Q: What does r²SCAN give for Pd7Al12 [#6]?
A: The average volume per atom is 16.4 Å³/atom.

Q: What does r2SCANh give for Ca23PtSb8(BO3)8 [#187]?
A: The average volume per atom is 18.1 Å³/atom.

Q: What does r²SCAN give for LuZr2NiPt2Sn2Bi [#20]?
A: The average volume per atom is 21.6 Å³/atom.

Task: estimate the GGA-PBEsol result for Mg2TiVRh4 [Fd-3m].
Answer: net magnetic moment μ 0.00 μB per atom

Q: What does r²SCAN give for Ta2Te3 [#166]?
A: The shear modulus G is 19 GPa and the Young's modulus E is 47 GPa.

Task: estimate the r2SCAN+rVV10 result for Ge9Se16F4 [I-4].
Answer: E_form -0.68 eV atom⁻¹

Q: What does r2SCAN+rVV10 give for KIn(SH)3 [#148]?
A: The theoretical density is 2.37 g/cm3, the formation energy with respect to competing phases is 95 meV atom⁻¹ and the atomization energy per atom is 3.03 eV atom⁻¹.

Task: estimate the r2SCAN+rVV10 result for B3ON2F [#1].
Answer: theoretical density 2.31 g/cm3 and atomization energy per atom 6.58 eV atom⁻¹